silicon (Si), complex formed by the H interstitial and a N substitutional, charge 0, C3v symmetry, local vibrational mode: the 3rd highest of 3, a bend or wag of H across its bond to Si, 2-fold degenerate | RPBE at r²SCAN's lattice | harmonic wavenumber (64-site cell, one k-point) 595 cm-1
low quartz (silica), complex formed by interstitial O and a Ge substitutional on Si, charge +2, C1 symmetry, local vibrational mode: the only one, mainly a stretch of O-O | HSE06 at r²SCAN's lattice (remark: its lab check passed, but had no case like this) | harmonic wavenumber 1646 cm-1